α-AgF2 (Pbca), 2D sheet, 2 monolayers; r2SCAN+D3(BJ); cleavage energy Ecl: 0.70 J m-2
(100) MnVP surface (P4/nmm), thickness t = 8.7 Å; revPBE (remark: doubtful); work function: 3.84 eV